According to r²SCAN, interstitial Ru in amorphous Ge2As3Se5 (charge +1, mean over cells' lowest sites) (remark: this method missed its lab check; a learned potential made the glass; the guest binds to a flaw of the glass in some cells) has a distance from Ru to its nearest neighbor of 2.38 Å.
According to r²SCAN, interstitial Ru in amorphous TeO2 (charge +2, mean over cells' lowest sites) (remark: this method missed its lab check; a learned potential made the glass) has a distance from Ru to its nearest neighbor of 1.92 Å.